{"compound": "Ir(C2H4)2Cp adsorbed on Ir(111) precovered with 5.6 NH per nm²", "system": "slab area 1.61 × 10⁻¹⁴ cm² per cell", "method": "optB88-vdW//rev-vdW-DF2", "remark": "the same calculation in rev-vdW-DF2 missed its lab check on clean surfaces; the search may have missed a lower arrangement of the layer", "formation energy (against Ir(C2H4)2Cp(g)) [eV]": -1.09}
{"compound": "vacant Ga site near the interface of pseudomorphic Al0.5Ga0.5N on GaN(0001)", "system": "3.6 Å inside GaN from interface 1 (GaN Ga face (0001) against Al0.5Ga0.5N), bonded to 4 N, EF at the top of the GaN valence band, μ_Ga = μ(α-Ga)", "method": "HISS", "remark": "one site in one model; a broken-symmetry spin state; a hybrid's energy for a metal is a doubtful reference; not checked against measurements", "defect formation energy E_f for q = +1 [eV]": 6.69}
{"compound": "CHOH* on p-cymene-precovered Ru(0001) (0.6 cymene/nm²)", "system": "1.59 nm² cell, cymene: p-cymene", "method": "optB88-vdW//rev-vdW-DF2", "remark": "the same calculation in rev-vdW-DF2 missed its lab check on clean surfaces; an adsorbed state may be short-lived", "formation energy E_f with respect to gaseous CH4, H2O and H2 [eV]": 1.29}
{"compound": "CH3N(CH3)CH2CH adsorbate on the Co/Si-terminated CoSi2(110) facet", "method": "RPBE//rev-vdW-DF2", "remark": "the same calculation in rev-vdW-DF2 missed its lab check", "formation energy E_f with respect to gaseous CH4, NH3 and H2 [eV]": 4.53}
{"compound": "Ni(dmap) adsorbed on Al-terminated Ni2Al3(10-11)", "system": "dmap: 1-dimethylamino-2-propoxide", "method": "optB88-vdW//rev-vdW-DF2", "remark": "the same calculation in rev-vdW-DF2 missed its lab check", "formation energy (reference states: Ni(s), CH4(g), H2O(g), NH3(g), H2(g)) [eV]": 1.37}
{"compound": "near-interface hydrogen interstitial in SiO2/Si(001) model 2", "system": "3.9 Å into the amorphous SiO2 from interface 1, bonded to 1 H at charge +1, bonded to 1 H at charge -1, Fermi level at the VBM of Si, against H2 molecules", "method": "r²SCAN", "remark": "one site in one model; its rebonding leaves an atom further out short of a bond; the defect moves or rebonds away from this site; not checked against measurements", "defect formation energy E_f for q = +1 [eV]": -0.20, "defect formation energy E_f for q = 0 [eV]": -0.23, "defect formation energy E_f for q = -1 [eV]": 0.43}
{"compound": "interstitial H near the interface of pseudomorphic Al0.25Ga0.75As on GaAs(001)", "system": "5.7 Å into the GaAs from interface 1, bonded to 1 As + 1 Ga at charge +1, bonded to 1 Ga at charge -1, Fermi level at the VBM of GaAs, against H2 molecules", "method": "r²SCAN", "remark": "one site in one model; not checked against measurements", "defect formation energy E_f for q = +1 [eV]": 0.99, "defect formation energy E_f for q = 0 [eV]": 1.95}
{"compound": "O vacancy near the interface of nitrided SiO2 on 4H-SiC(11-20)", "system": "2.6 Å into the amorphous SiO2 from interface 1, at a site bonded to 2 Si, Fermi level at the VBM of 4H-SiC, against O2 molecules", "method": "HISS", "remark": "one site in one model; not checked against measurements", "defect formation energy E_f for q = 0 [eV]": 5.62}
{"compound": "H_i near the Si3N4/GaN(1-100) interface", "system": "1.3 Å into the amorphous Si3N4 from interface 2, bonded to 1 N at charge +1, bonded to 1 Si at charge -1, Fermi level at the VBM of GaN, against H2 molecules", "method": "r²SCAN", "remark": "one site in one model; not checked against measurements", "defect formation energy E_f for q = -1 [eV]": 3.64}
{"compound": "O at an interstitial site in low-density amorphous InGaZnO4, ρ = 4.75 g cm⁻³", "system": "at a site where it rests at charge 0 as a peroxide ion, with O bonded to Ga at 1.90 Å, In at 2.28 Å, and O bonded to Zn at 2.15 Å, In at 2.25 Å, In at 2.26 Å, Fermi level at the conduction band minimum, against ½O2", "method": "HSE06 (relaxed in HSE06)", "remark": "a learned potential made the glass; not checked against measurements, and a related check on crystals missed; one site in one model; includes a lasting rearrangement of the glass; a lower form of another sort isn't counted", "E^f (q = -1) [eV]": 0.03}
{"compound": "an O vacancy near the interface of monoclinic HfO2(001) on amorphous SiO2", "system": "1.5 Å into the monoclinic HfO2 from interface 1, at a site bonded to 3 Hf, Fermi level at the VBM of monoclinic HfO2, against O2 molecules", "method": "r²SCAN", "remark": "one site in one model; a lower state of another sort isn't counted; not checked against measurements", "defect formation energy E_f for q = +2 [eV]": 1.26}
{"compound": "Ga vacancy near the interface of SiO2 on the polar faces of GaN", "system": "3.9 Å into the GaN from interface 2, the N face, (000-1), of GaN against SiO2, at a site bonded to 4 N, Fermi level at the VBM of GaN, against α-Ga", "method": "HSE", "remark": "one site in one model; the defect moves or rebonds away from this site; not converged with the cell's size; an unsure charge correction; a hybrid's energy for a metal is a doubtful reference; not checked against measurements", "defect formation energy E_f for q = +4 [eV]": 4.12, "defect formation energy E_f for q = +3 [eV]": 4.26}